formula	system	functional	remark	result
orthorhombic Hf₀.₅Zr₀.₅O₂(100) slab supported on non-crystalline SiO₂	O atom (bonded to 1 Zr at 1.91 Å and 1 Hf at 1.95 Å with an angle of 154°; 2.2 Å from the defect's centre; 0.8 Å into the orthorhombic Hf0.5Zr0.5O2 from the interface) at an O vacancy (charge +2; 3.0 Å into the orthorhombic Hf0.5Zr0.5O2 from the interface) in a stack	r2SCAN ΔSCF on HSE06 geometries	atoms' shifts narrowly missed their lab check; one small model of the interface; the alloy is an ordered stand-in	change in the same atom's O 1s binding energy on introducing the defect 0.39 eV
zircon-type hafnium silicate	substitutional Ti impurity at the Hf site adjacent to a substitutional Y impurity at the Hf site, charge -1, atom: O with 1 Si at 1.61 Å, 1 Ti at 2.09 Å and 1 Y at 2.22 Å, 2.1 Å from the defect	HSE06 ΔSCF on r2SCAN geometries	such values missed their lab check	O 1s core-electron binding energy shift (ΔCEBE) relative to the pristine lattice -0.73 eV